Calculated properties

* Co-Ni-In compound CoNiIn [P3m1, trigonal], +3% isotropic strain within the (0001) plane: PBEsol εzz (z normal to the (0001) plane) -1.645 %
* scandium gallium aluminum nitride (ScGa2AlN4) [P3m1, trigonal], +2.4% isotropic strain within the (0001) plane: PBE εzz (z normal to the (0001) plane) -1.665 %